Simulation summary

CoPdSi₂ (P2₁/m), uniaxial strain ∥ [100]: +0.75% / PBE / density of electronic states g(E) within roughly 0.2 eV on either side of the Fermi level 0.322 states/eV per atom / E_strained − E_unstrained 0.326 meV per atom / uniaxial stress (tension positive) 1.142 GPa
In3GaSe4 (I-42m) / r2SCAN / V/N 27.2 Å³ per atom